DFT results

Formula & Case & Method & Remark & F 1s core-electron binding energy (CEBE) from the adsorbate-free substrate's vacuum level on a scale anchored to one measured line [eV] \\
\hline
bare, unpassivated (0001) surface of the α polymorph of Al2O3 & F atom (bonded to C; one of 3 alike) of intact adsorbed CF4, at a coverage of 0.73/nm² & PBEsol ΔSCF on r2SCAN+rVV10 geometries & its lab check passed, but had no case like this & 695.20 \\